Calculations on LiNaK₄B₂P₄ [Cm] with r2SCAN meta-GGA yield a computed direct gap Eg,dir of 2.285 eV.

Calculations on Ni₄La₂Sb₂CN [C2/m] (uniaxial strain ε = -1.5% along [010]) with DFT (PBEsol) yield a computed band gap of 0.00 eV.